Lu3Ru4Ge13 (Pm-3n): calculated and measured properties

Band gap. Measurements give 0 eV (cP40 (Pr3Rh2Sn13 type), a metal, no gap). Calculations give 0.00 eV with r2SCAN and 0.00 eV with PBEsol.